First-principles data

We ran ωB97M-V/SMD//B3LYP-D4 on the aqueous cleavage of the Ti-N bond of Ti(OH)3-NHTi(OH)3 (a cluster model of the oxidised surface of a nitride of Ti) by NH2OH (by its O) (3 further explicit waters, etchant at 1 mol/L, a path on which the metal first binds the new group) (remark: this method missed its lab check; includes the metal's uptake of water; the metal may hold too few waters; forms with a further bridge, which can be much lower, were left out) and found that its Gibbs energy of the reactant complex relative to the separated reactants (25 °C) is -26.1 kJ/mol, its Gibbs energy of the first transition state relative to the separated reactants (Ti-O forms and H transfer, 25 °C) is -16.8 kJ/mol and its Gibbs energy of the intermediate relative to the separated reactants (with the bond whole and a new group other than water on the metal, 25 °C) is -36.9 kJ/mol. We ran ωB97M-V/SMD//B3LYP-D4 on Ti-O bond breaking by OH⁻(aq) in TiO$_2$ modeled as a Ti(OH)$_3$-OTi(OH)$_3$ cluster (4 further explicit waters, etchant at 1 mol/L, hydrolysis) (remark: this method missed its lab check; includes the metal's uptake of water; the metal may hold too few waters; forms with a further bridge, which can be much lower, were left out) and found that its Gibbs energy of the reactant complex relative to the separated reactants (25 °C) is -46.4 kJ/mol, its Gibbs energy of the transition state relative to the separated reactants (Ti-O breaks, 25 °C) is -8.7 kJ/mol and its Gibbs energy of the product complex relative to the separated reactants (25 °C) is -19.5 kJ/mol. When the combined attack of H$_3$PO$_4$ and H$_3$O⁺ on a Si(OH)F$_2$-OSiH$_3$ cluster representing SiO$_2$ with Si–O bond rupture in aqueous medium (3 further explicit waters, etchant at 1 mol/L, its parts already together, associative path) is calculated with LC-ωPBE-D3(BJ)/SMD//B3LYP-D4 (remark: this method missed its lab check), the Gibbs energy of the reactant complex relative to the separated reactants (25 °C) is 27.5 kJ/mol, the Gibbs energy of the first transition state relative to the separated reactants (Si-O forms, 25 °C) is 45.5 kJ/mol, the Gibbs energy of the first intermediate relative to the separated reactants (adduct, 25 °C) is 34.1 kJ/mol, the Gibbs energy of the second transition state relative to the separated reactants (H transfer, 25 °C) is 58.1 kJ/mol, the Gibbs energy of the second intermediate relative to the separated reactants (adduct, 25 °C) is 58.4 kJ/mol and the Gibbs energy of the third transition state relative to the separated reactants (Si-O breaks, 25 °C) is 64.9 kJ/mol. When the aqueous cleavage of the Si-O bond of SiF3-OGa(OH)2(H2O) (a cluster model of a silicate of Ga) by HF2⁻ (3 further explicit waters, etchant at 1 mol/L, associative path) is calculated with LC-ωPBE-D3(BJ)/SMD//B3LYP-D4 (remark: this method missed its lab check; includes the metal's uptake of water; the metal may hold too few waters; forms with a further bridge, which can be much lower, were left out), the Gibbs energy of the reactant complex relative to the separated reactants (25 °C) is -8.1 kJ/mol, the Gibbs energy of the first transition state relative to the separated reactants (Si-F forms and H transfer, 25 °C) is 9.3 kJ/mol, the Gibbs energy of the first intermediate relative to the separated reactants (adduct, 25 °C) is -28.3 kJ/mol, the Gibbs energy of the second intermediate relative to the separated reactants (adduct, 25 °C) is -24.8 kJ/mol, the Gibbs energy of the third transition state relative to the separated reactants (Si-F forms and H transfer, 25 °C) is -4.6 kJ/mol and the Gibbs energy of the third intermediate relative to the separated reactants (adduct, 25 °C) is -57.1 kJ/mol. When the aqueous cleavage of the Si-O bond of Si(OSiH3)2(SiH3)-OSiH3 (a cluster model of silicon's native oxide) by H3PO4 (3 further explicit waters, etchant at 1 mol/L, associative path) is calculated with r²SCAN-D4/SMD//B3LYP-D4 (remark: this method missed its lab check), the Gibbs energy of the reactant complex relative to the separated reactants (25 °C) is 30.2 kJ/mol, the Gibbs energy of the first transition state relative to the separated reactants (Si-O forms, 25 °C) is 72.9 kJ/mol, the Gibbs energy of the intermediate relative to the separated reactants (adduct, 25 °C) is 70.6 kJ/mol and the Gibbs energy of the product complex relative to the separated reactants (25 °C) is 29.8 kJ/mol. When the cleavage of the Al–N bond by aqueous F⁻ in the AlF$_2$(H$_2$O)-NHAl(OH)$_2$(H$_2$O) cluster model of AlN (3 further explicit waters, etchant at 1 mol/L, a path on which the metal first binds the new group) is calculated with LC-ωPBE-D3(BJ)/SMD//B3LYP-D4 (remark: this method missed its lab check; includes the metal's uptake of water; the metal may hold too few waters; forms with a further bridge, which can be much lower, were left out), the Gibbs energy of the reactant complex relative to the separated reactants (25 °C) is -8.5 kJ/mol, the Gibbs energy of the first transition state relative to the separated reactants (Al-F forms and 2 H transfers, 25 °C) is 24.1 kJ/mol, the Gibbs energy of the intermediate relative to the separated reactants (with the bond whole and a new group other than water on the metal, 25 °C) is -27.8 kJ/mol, the Gibbs energy of the second transition state relative to the separated reactants (Al-N breaks, 25 °C) is 23.6 kJ/mol and the Gibbs energy of the product complex relative to the separated reactants (25 °C) is -62.5 kJ/mol. When hydrolysis of SiH(CH$_3$)$_2$-OSiH$_3$ at the Si-O bond by H2O with H$_3$PO$_4$ as helper, in water (cluster model of a silylated oxide or low-k film) (3 further explicit waters, etchant at 1 mol/L, associative path) is calculated with LC-ωPBE-D3(BJ)/SMD//B3LYP-D4 (remark: this method missed its lab check), the Gibbs energy of the reactant complex relative to the separated reactants (25 °C) is 20.7 kJ/mol, the Gibbs energy of the first transition state relative to the separated reactants (Si-O forms and 2 H transfers, 25 °C) is 91.5 kJ/mol, the Gibbs energy of the intermediate relative to the separated reactants (adduct, 25 °C) is 90.5 kJ/mol and the Gibbs energy of the product complex relative to the separated reactants (25 °C) is 33.5 kJ/mol. When neutral Sc–O bond hydrolysis in Sc(OH)F(H$_2$O)–OSc(OH)$_2$(H$_2$O) (Sc$_2$O$_3$ cluster model) in water (3 further explicit waters, in pure water, hydrolysis) is calculated with LC-ωPBE-D3(BJ)/SMD//B3LYP-D4 (remark: this method missed its lab check; includes the metal's uptake of water; the metal may hold too few waters; forms with a further bridge, which can be much lower, were left out), the Gibbs energy of the reactant complex relative to the separated reactants (25 °C) is -71.8 kJ/mol, the Gibbs energy of the transition state relative to the separated reactants (Sc-O breaks, 25 °C) is -33.0 kJ/mol and the Gibbs energy of the product complex relative to the separated reactants (25 °C) is -46.8 kJ/mol. We ran PBE0-D3(BJ)/SMD//B3LYP-D4 on Si(OH)$_3$-Si(SiH$_3$)(GeH$_3$)$_2$ as a SiGe cluster model, Si-Si bond oxidized by CH3CO3H(aq) (3 further explicit waters, etchant at 1 mol/L, multistep oxidation) (remark: this method missed its lab check) and found that its Gibbs energy of the reactant complex relative to the separated reactants (25 °C) is 7.7 kJ/mol, its Gibbs energy of the first transition state relative to the separated reactants (Si-O forms and H transfer, 25 °C) is 74.9 kJ/mol, its Gibbs energy of the first intermediate relative to the separated reactants (adduct, 25 °C) is 58.6 kJ/mol, its Gibbs energy of the second intermediate relative to the separated reactants (adduct, 25 °C) is 41.7 kJ/mol, its Gibbs energy of the third transition state relative to the separated reactants (Si-O forms, Si-Si breaks, O-O breaks and H transfer, 25 °C) is 56.9 kJ/mol and its Gibbs energy of the product complex relative to the separated reactants (25 °C) is -489.4 kJ/mol. When the aqueous cleavage of the Si-O bond of Si(OH)2F-OSi(OH)3 (a cluster model of SiO2) by water (2 further explicit waters, in pure water, associative path) is calculated with DLPNO-CCSD(T)/CBS//B3LYP-D4 plus ωB97M-V/SMD solvation (remark: this method missed its lab check), the Gibbs energy of the reactant complex relative to the separated reactants (25 °C) is 6.4 kJ/mol, the Gibbs energy of the first transition state relative to the separated reactants (Si-O forms, 25 °C) is 36.5 kJ/mol, the Gibbs energy of the first intermediate relative to the separated reactants (adduct, 25 °C) is 36.5 kJ/mol, the Gibbs energy of the second intermediate relative to the separated reactants (adduct, 25 °C) is 70.8 kJ/mol, the Gibbs energy of the third intermediate relative to the separated reactants (adduct, 25 °C) is 58.4 kJ/mol and the Gibbs energy of the fourth transition state relative to the separated reactants (Si-O breaks, 25 °C) is 59.0 kJ/mol. We ran LC-ωPBE-D3(BJ)/SMD//B3LYP-D4 on Zr–O bond cleavage in Zr(OH)$_3$-OZr(OH)$_3$ (a cluster model of ZrO$_2$) by H$_3$PO$_4$ in aqueous solution (2 further explicit waters, etchant at 1 mol/L, a path on which the metal first binds the new group) (remark: this method missed its lab check; includes the metal's uptake of water; the metal may hold too few waters; forms with a further bridge, which can be much lower, were left out) and found that its Gibbs energy of the reactant complex relative to the separated reactants (25 °C) is -77.0 kJ/mol, its Gibbs energy of the first transition state relative to the separated reactants (Zr-O forms, 25 °C) is -70.0 kJ/mol, its Gibbs energy of the first intermediate relative to the separated reactants (with the bond whole and a new group other than water on the metal, 25 °C) is -109.3 kJ/mol, its Gibbs energy of the second transition state relative to the separated reactants (H transfer, 25 °C) is -95.2 kJ/mol, its Gibbs energy of the second intermediate relative to the separated reactants (with the bond whole and a new group other than water on the metal, 25 °C) is -120.1 kJ/mol and its Gibbs energy of the third transition state relative to the separated reactants (Zr-O forms, 25 °C) is -118.8 kJ/mol. We ran ωB97M-V/C-PCM//B3LYP-D4 on the aqueous cleavage of the Si-N bond of Si(NH2)2F-NHSiH3 (a cluster model of silicon nitride) by H3PO4 (6 further explicit waters, etchant at 1 mol/L, associative path) (remark: this method missed its lab check) and found that its Gibbs energy of the reactant complex relative to the separated reactants (25 °C) is 28.2 kJ/mol, its Gibbs energy of the first transition state relative to the separated reactants (Si-O forms, 25 °C) is 32.2 kJ/mol, its Gibbs energy of the first intermediate relative to the separated reactants (adduct, 25 °C) is -17.9 kJ/mol, its Gibbs energy of the second transition state relative to the separated reactants (H transfer, 25 °C) is -5.4 kJ/mol, its Gibbs energy of the second intermediate relative to the separated reactants (adduct, 25 °C) is -39.9 kJ/mol and its Gibbs energy of the third transition state relative to the separated reactants (Si-O forms, 25 °C) is -1.1 kJ/mol. We ran ωB97M-V/SMD//B3LYP-D4 on the aqueous cleavage of the Si-H bond of SiH2(CH3)-H (a cluster model of hydrogen-rich SiC or SiCO) by F⁻ (3 further explicit waters, etchant at 1 mol/L, associative path) (remark: this method missed its lab check) and found that its Gibbs energy of the reactant complex relative to the separated reactants (25 °C) is 30.9 kJ/mol, its Gibbs energy of the first transition state relative to the separated reactants (Si-F forms, 25 °C) is 74.6 kJ/mol, its Gibbs energy of the intermediate relative to the separated reactants (adduct, 25 °C) is 65.8 kJ/mol, its Gibbs energy of the second transition state relative to the separated reactants (Si-H breaks and H transfer, 25 °C) is 108.9 kJ/mol and its Gibbs energy of the product complex relative to the separated reactants (25 °C) is -15.8 kJ/mol. When Y–O bond cleavage in YF$_2$(H$_2$O)-OY(OH)$_2$(H$_2$O) (a cluster model of Y$_2$O$_3$) by H$_3$PO$_4$ in aqueous solution (3 further explicit waters, etchant at 1 mol/L, a path on which the metal first binds the new group) is calculated with ωB97M-V/C-PCM//B3LYP-D4 (remark: this method missed its lab check; includes the metal's uptake of water; the metal may hold too few waters; forms with a further bridge, which can be much lower, were left out), the Gibbs energy of the reactant complex relative to the separated reactants (25 °C) is -172.5 kJ/mol, the Gibbs energy of the first transition state relative to the separated reactants (Y-O forms, 25 °C) is -174.0 kJ/mol, the Gibbs energy of the first intermediate relative to the separated reactants (with the bond whole and a new group other than water on the metal, 25 °C) is -227.0 kJ/mol, the Gibbs energy of the second transition state relative to the separated reactants (Y-O forms, 25 °C) is -218.3 kJ/mol, the Gibbs energy of the second intermediate relative to the separated reactants (with the bond whole and a new group other than water on the metal, 25 °C) is -242.4 kJ/mol and the Gibbs energy of the product complex relative to the separated reactants (25 °C) is -178.7 kJ/mol. We ran LC-ωPBE-D3(BJ)/SMD//B3LYP-D4 on the aqueous oxidation of the Si-H bond of Si-H on the dimer of a nine-atom cage cut from Si(100) and capped with H (a cluster model of silicon) by H2O2 with HCl (3 further explicit waters, etchant at 1 mol/L, its parts already together, one-step oxidation) (remark: this method missed its lab check) and found that its Gibbs energy of the reactant complex relative to the separated reactants (25 °C) is 23.9 kJ/mol, its Gibbs energy of the transition state relative to the separated reactants (Si-O forms, H-O forms, Si-H breaks, O-O breaks and H transfer, 25 °C) is 154.8 kJ/mol and its Gibbs energy of the product complex relative to the separated reactants (25 °C) is -395.8 kJ/mol. When the cleavage of the Mo–O bond by aqueous F⁻ in the MoO$_2$(OH)-OMoO$_2$OH cluster model of MoO$_3$ (6 further explicit waters, etchant at 1 mol/L, a path on which the metal first binds the new group) is calculated with ωB97M-V/C-PCM//B3LYP-D4 (remark: this method missed its lab check; includes the metal's uptake of water; the metal may hold too few waters; forms with a further bridge, which can be much lower, were left out), the Gibbs energy of the reactant complex relative to the separated reactants (25 °C) is -71.1 kJ/mol, the Gibbs energy of the first transition state relative to the separated reactants (Mo-F forms and H transfer, 25 °C) is -36.8 kJ/mol, the Gibbs energy of the intermediate relative to the separated reactants (with the bond whole and a new group other than water on the metal, 25 °C) is -98.2 kJ/mol and the Gibbs energy of the product complex relative to the separated reactants (25 °C) is -63.9 kJ/mol. When the cleavage of the In–N bond by aqueous F⁻ in the InCl$_2$(H$_2$O)-NHIn(OH)$_2$(H$_2$O) cluster model of InN (3 further explicit waters, etchant at 1 mol/L, a path on which the metal first binds the new group) is calculated with LC-ωPBE-D3(BJ)/SMD//B3LYP-D4 (remark: this method missed its lab check; includes the metal's uptake of water; the metal may hold too few waters; forms with a further bridge, which can be much lower, were left out), the Gibbs energy of the reactant complex relative to the separated reactants (25 °C) is -12.8 kJ/mol, the Gibbs energy of the first transition state relative to the separated reactants (In-F forms, 25 °C) is 13.4 kJ/mol, the Gibbs energy of the intermediate relative to the separated reactants (with the bond whole and a new group other than water on the metal, 25 °C) is -21.4 kJ/mol, the Gibbs energy of the second transition state relative to the separated reactants (In-N breaks, 25 °C) is 52.4 kJ/mol and the Gibbs energy of the product complex relative to the separated reactants (25 °C) is -31.7 kJ/mol. We ran ωB97M-V/SMD//B3LYP-D4 on the aqueous cleavage of the In-P bond of In(OH)2(H2O)-PH2 (a cluster model of InP) by acid hydrolysis with H3O⁺ (2 further explicit waters, etchant at 1 mol/L, hydrolysis) (remark: this method missed its lab check; includes the metal's uptake of water; the metal may hold too few waters) and found that its Gibbs energy of the reactant complex relative to the separated reactants (25 °C) is -51.1 kJ/mol, its Gibbs energy of the first transition state relative to the separated reactants (3 H transfers, 25 °C) is 40.0 kJ/mol, its Gibbs energy of the intermediate relative to the separated reactants (with the bond whole and no new group other than water on the metal, 25 °C) is -18.2 kJ/mol, its Gibbs energy of the second transition state relative to the separated reactants (In-P breaks, 25 °C) is -6.4 kJ/mol and its Gibbs energy of the product complex relative to the separated reactants (25 °C) is -24.6 kJ/mol. We ran ωB97M-V/SMD//B3LYP-D4 on the breaking of the silicon-silicon bond in SiF$_3$-SiH(SiH$_3$)$_2$ (a molecular model of silicon) by HF under aqueous conditions (3 further explicit waters, etchant at 1 mol/L, associative path) (remark: this method missed its lab check) and found that its Gibbs energy of the reactant complex relative to the separated reactants (25 °C) is 20.7 kJ/mol, its Gibbs energy of the first transition state relative to the separated reactants (Si-F forms and H transfer, 25 °C) is 29.3 kJ/mol, its Gibbs energy of the first intermediate relative to the separated reactants (adduct, 25 °C) is 0.8 kJ/mol, its Gibbs energy of the second transition state relative to the separated reactants (Si-Si breaks, 25 °C) is 83.5 kJ/mol, its Gibbs energy of the second intermediate relative to the separated reactants (with the bond broken and a new group on the center, 25 °C) is 75.5 kJ/mol and its Gibbs energy of the product complex relative to the separated reactants (25 °C) is -88.8 kJ/mol. When the aqueous cleavage of the Si-N bond of Si(NH2)(OH)2-N(SiH3)2 (a cluster model of silicon nitride) by H2F3⁻ (3 further explicit waters, etchant at 1 mol/L, associative path) is calculated with PBE0-D3(BJ)/SMD//B3LYP-D4 (remark: this method missed its lab check), the Gibbs energy of the reactant complex relative to the separated reactants (25 °C) is -7.8 kJ/mol, the Gibbs energy of the first transition state relative to the separated reactants (Si-F forms, 25 °C) is 23.8 kJ/mol, the Gibbs energy of the first intermediate relative to the separated reactants (adduct, 25 °C) is -22.7 kJ/mol, the Gibbs energy of the second transition state relative to the separated reactants (Si-F forms and H transfer, 25 °C) is 15.2 kJ/mol, the Gibbs energy of the second intermediate relative to the separated reactants (adduct, 25 °C) is -11.0 kJ/mol and the Gibbs energy of the third transition state relative to the separated reactants (2 H transfers, 25 °C) is 9.3 kJ/mol. When Si–N bond cleavage by aqueous HF$_2$⁻ in the silicon nitride cluster model Si(OH)$_3$-NH$_2$ (1 further explicit water, etchant at 1 mol/L, associative path) is calculated with r²SCAN-D4/SMD//B3LYP-D4 (remark: this method missed its lab check; with so few waters the separated reactants lie too high, so the etchant seems too reactive), the Gibbs energy of the reactant complex relative to the separated reactants (25 °C) is -0.3 kJ/mol, the Gibbs energy of the first transition state relative to the separated reactants (Si-F forms and H transfer, 25 °C) is 44.3 kJ/mol, the Gibbs energy of the first intermediate relative to the separated reactants (adduct, 25 °C) is 18.0 kJ/mol, the Gibbs energy of the second transition state relative to the separated reactants (2 H transfers, 25 °C) is 26.4 kJ/mol, the Gibbs energy of the second intermediate relative to the separated reactants (adduct, 25 °C) is -24.9 kJ/mol and the Gibbs energy of the third transition state relative to the separated reactants (Si-N breaks, 25 °C) is -14.7 kJ/mol. We ran r²SCAN-D4/SMD//B3LYP-D4 on SiH$_2$(OH)-SiH$_3$ + OH⁻ + N(CH$_3$)$_4$⁺ (aqueous Si–Si cleavage, Si cluster model) (3 further explicit waters, etchant at 1 mol/L, its parts already together, associative path) (remark: this method missed its lab check) and found that its Gibbs energy of the reactant complex relative to the separated reactants (25 °C) is -26.0 kJ/mol, its Gibbs energy of the first transition state relative to the separated reactants (Si-O forms, 25 °C) is 30.6 kJ/mol, its Gibbs energy of the first intermediate relative to the separated reactants (adduct, 25 °C) is 6.0 kJ/mol, its Gibbs energy of the second transition state relative to the separated reactants (Si-Si breaks, 25 °C) is 22.2 kJ/mol, its Gibbs energy of the second intermediate relative to the separated reactants (with the bond broken and a new group on the center, 25 °C) is -16.6 kJ/mol and its Gibbs energy of the third transition state relative to the separated reactants (H transfer, 25 °C) is -26.4 kJ/mol. We ran PBE0-D3(BJ)/SMD//B3LYP-D4 on the aqueous cleavage of the Ti-O bond of Ti(OH)3-OTi(OH)3 (a cluster model of TiO2) by HCl (3 further explicit waters, etchant at 1 mol/L, its parts already together, a path on which the metal first binds the new group) (remark: this method missed its lab check; includes the metal's uptake of water; the metal may hold too few waters; forms with a further bridge, which can be much lower, were left out) and found that its Gibbs energy of the reactant complex relative to the separated reactants (25 °C) is -26.6 kJ/mol, its Gibbs energy of the first transition state relative to the separated reactants (Ti-Cl forms, 25 °C) is -7.2 kJ/mol, its Gibbs energy of the intermediate relative to the separated reactants (with the bond whole and a new group other than water on the metal, 25 °C) is -3.8 kJ/mol, its Gibbs energy of the second transition state relative to the separated reactants (Ti-O breaks, 25 °C) is 32.7 kJ/mol and its Gibbs energy of the product complex relative to the separated reactants (25 °C) is 15.7 kJ/mol. We ran PBE0-D3(BJ)/SMD//B3LYP-D4 on the bond-cleaving attack of HF, accompanied by H$_3$PO$_4$, on the Si–N bond of the Si3N4 cluster model Si(NHSiH$_3$)(NH$_2$)$_2$-NHSiH$_3$ in water (3 further explicit waters, etchant at 1 mol/L, its parts already together, associative path) (remark: this method missed its lab check) and found that its Gibbs energy of the reactant complex relative to the separated reactants (25 °C) is -16.4 kJ/mol, its Gibbs energy of the first transition state relative to the separated reactants (Si-F forms, 25 °C) is 5.4 kJ/mol, its Gibbs energy of the first intermediate relative to the separated reactants (adduct, 25 °C) is -77.7 kJ/mol, its Gibbs energy of the second transition state relative to the separated reactants (Si-O forms, 25 °C) is -35.0 kJ/mol, its Gibbs energy of the second intermediate relative to the separated reactants (adduct, 25 °C) is -54.5 kJ/mol and its Gibbs energy of the third transition state relative to the separated reactants (2 H transfers, 25 °C) is -49.0 kJ/mol. We ran ωB97M-V/SMD//B3LYP-D4 on Si–O bond cleavage in Si(OH)F$_2$-OSiH$_3$ (a cluster model of SiO$_2$) by H$_3$PO$_4$ in aqueous solution (no further explicit waters, etchant at 1 mol/L, associative path) (remark: this method missed its lab check) and found that its Gibbs energy of the reactant complex relative to the separated reactants (25 °C) is 14.6 kJ/mol, its Gibbs energy of the first transition state relative to the separated reactants (Si-O forms, 25 °C) is 28.2 kJ/mol, its Gibbs energy of the first intermediate relative to the separated reactants (adduct, 25 °C) is 23.9 kJ/mol, its Gibbs energy of the second transition state relative to the separated reactants (H transfer, 25 °C) is 54.4 kJ/mol, its Gibbs energy of the second intermediate relative to the separated reactants (adduct, 25 °C) is 50.1 kJ/mol and its Gibbs energy of the third transition state relative to the separated reactants (Si-O breaks, 25 °C) is 53.5 kJ/mol. When H$_2$O$_2$/HF-mediated oxidation of the Ge-Ge bond of GeH(GeH$_3$)$_2$-GeH$_3$ (cluster model for Ge) in water (3 further explicit waters, etchant at 1 mol/L, its parts already together, one-step oxidation) is calculated with r²SCAN-D4/SMD//B3LYP-D4 (remark: this method missed its lab check), the Gibbs energy of the reactant complex relative to the separated reactants (25 °C) is 22.4 kJ/mol, the Gibbs energy of the transition state relative to the separated reactants (2 Ge-O bonds form, Ge-Ge breaks, O-O breaks and H transfer, 25 °C) is 96.7 kJ/mol and the Gibbs energy of the product complex relative to the separated reactants (25 °C) is -324.7 kJ/mol. When NH$_3$-mediated hydrolytic cleavage of the silicon–hydrogen bond of Si(SiH$_3$)F$_2$-H (a molecular model of silicon) in water (3 further explicit waters, etchant at 1 mol/L, associative path) is calculated with LC-ωPBE-D3(BJ)/SMD//B3LYP-D4 (remark: this method missed its lab check), the Gibbs energy of the reactant complex relative to the separated reactants (25 °C) is 25.6 kJ/mol, the Gibbs energy of the first transition state relative to the separated reactants (Si-O forms and 2 H transfers, 25 °C) is 21.8 kJ/mol, the Gibbs energy of the intermediate relative to the separated reactants (adduct, 25 °C) is -24.5 kJ/mol, the Gibbs energy of the second transition state relative to the separated reactants (Si-H breaks and H transfer, 25 °C) is 40.7 kJ/mol and the Gibbs energy of the product complex relative to the separated reactants (25 °C) is -96.9 kJ/mol. When the cleavage of the Sn–O bond in the tin-oxo resist model cluster Sn(CH$_3$)(OH)$_2$-OSn(OH)$_2$CH$_3$ by aqueous HF (3 further explicit waters, etchant at 1 mol/L, a path on which the metal first binds the new group) is calculated with ωB97M-V/SMD//B3LYP-D4 (remark: this method missed its lab check; includes the metal's uptake of water; the metal may hold too few waters; forms with a further bridge, which can be much lower, were left out), the Gibbs energy of the reactant complex relative to the separated reactants (25 °C) is -20.4 kJ/mol, the Gibbs energy of the first transition state relative to the separated reactants (Sn-F forms, 25 °C) is -8.7 kJ/mol, the Gibbs energy of the intermediate relative to the separated reactants (with the bond whole and a new group other than water on the metal, 25 °C) is -51.5 kJ/mol, the Gibbs energy of the second transition state relative to the separated reactants (Sn-O breaks, 25 °C) is -26.3 kJ/mol and the Gibbs energy of the product complex relative to the separated reactants (25 °C) is -34.7 kJ/mol. We ran ωB97M-V/SMD//B3LYP-D4 on the aqueous oxidation of the Si-Ge bond of Si(OH)-Ge at a corner of a ten-atom cage cut from silicon and capped with H, as on a (111) face, with Si elsewhere (a cluster model of SiGe) by H2O2 (3 further explicit waters, etchant at 1 mol/L, multistep oxidation) (remark: this method missed its lab check) and found that its Gibbs energy of the reactant complex relative to the separated reactants (25 °C) is 19.9 kJ/mol, its Gibbs energy of the first intermediate relative to the separated reactants (adduct, 25 °C) is 76.1 kJ/mol, its Gibbs energy of the second transition state relative to the separated reactants (H transfer, 25 °C) is 79.3 kJ/mol, its Gibbs energy of the second intermediate relative to the separated reactants (adduct, 25 °C) is 69.7 kJ/mol, its Gibbs energy of the third transition state relative to the separated reactants (Ge-O forms, Si-Ge breaks, O-O breaks and 3 H transfers, 25 °C) is 92.4 kJ/mol and its Gibbs energy of the product complex relative to the separated reactants (25 °C) is -414.7 kJ/mol. We ran ωB97M-V/C-PCM//B3LYP-D4 on Si–N bond cleavage by aqueous HF$_2$⁻ in the silicon nitride cluster model Si(NH$_2$)$_3$-NH$_2$ (4 further explicit waters, etchant at 1 mol/L, associative path) (remark: this method missed its lab check) and found that its Gibbs energy of the reactant complex relative to the separated reactants (25 °C) is 28.4 kJ/mol, its Gibbs energy of the first transition state relative to the separated reactants (Si-F forms, 25 °C) is 51.3 kJ/mol, its Gibbs energy of the intermediate relative to the separated reactants (adduct, 25 °C) is -12.3 kJ/mol, its Gibbs energy of the second transition state relative to the separated reactants (Si-N breaks, 25 °C) is 9.0 kJ/mol and its Gibbs energy of the product complex relative to the separated reactants (25 °C) is -64.6 kJ/mol. When Si–O bond cleavage in Si(OSiH$_3$)$_3$-OH (a cluster model of SiO$_2$) by NH$_3$ in aqueous solution (3 further explicit waters, etchant at 1 mol/L, associative path) is calculated with ωB97M-V/C-PCM//B3LYP-D4 (remark: this method missed its lab check), the Gibbs energy of the reactant complex relative to the separated reactants (25 °C) is 28.7 kJ/mol, the Gibbs energy of the second transition state relative to the separated reactants (2 H transfers, 25 °C) is 140.7 kJ/mol, the Gibbs energy of the second intermediate relative to the separated reactants (adduct, 25 °C) is 137.3 kJ/mol and the Gibbs energy of the third transition state relative to the separated reactants (H transfer, 25 °C) is 140.2 kJ/mol. We ran LC-ωPBE-D3(BJ)/SMD//B3LYP-D4 on the breaking of the Si–N bond by two molecules of aqueous HF in a SiH(OH)$_2$-NHSiH$_3$ cluster representing silicon nitride (3 further explicit waters, etchant at 1 mol/L, its parts already together, associative path) (remark: this method missed its lab check) and found that its Gibbs energy of the reactant complex relative to the separated reactants (25 °C) is 25.8 kJ/mol, its Gibbs energy of the first transition state relative to the separated reactants (Si-F forms, 25 °C) is 48.1 kJ/mol, its Gibbs energy of the intermediate relative to the separated reactants (adduct, 25 °C) is -10.4 kJ/mol and its Gibbs energy of the product complex relative to the separated reactants (25 °C) is -45.0 kJ/mol.